First-principles data

ZrTiSe2S2 in P-3m1 (SL with (m, n) = (2, 2)) was studied in DFT-LDA, where its elastic modulus C33 equals 54.30 GPa, its elastic modulus C44 equals 16.91 GPa, its maximum phonon frequency at Γ (simulation cell) equals 359.5 cm^-1 and its polycrystalline Poisson's ratio ν (Hill average) equals 0.210.
ordered Si0.5Ge0.5C3 in P-4m2 (SL with (m, n) = (1, 1)) was studied in DFT (PBE), where its elastic modulus C33 equals 629.4 GPa, its elastic modulus C44 equals 275.2 GPa, its polycrystalline Poisson's ratio ν (Hill average) equals 0.147, its empirically estimated Vickers hardness equals 36.62 GPa, its longitudinal wave velocity of the polycrystalline aggregate equals 11.71 km/s and its shear sound speed (polycrystalline) equals 7.532 km/s.
LaTeF in P63mc was studied in DFT (PBEsol), where its elastic modulus C33 equals 117.9 GPa, its elastic modulus C44 equals 2.35 GPa, its maximum phonon frequency at Γ (simulation cell) equals 238.9 cm^-1 and its polycrystalline Poisson's ratio ν (Hill average) equals 0.407.
Within DFT-LDA, 3R-MoSSe in R3m is found to have an elastic modulus C33 of 54.95 GPa, an elastic modulus C44 of 20.55 GPa and a polycrystalline Poisson's ratio ν (Hill average) of 0.223.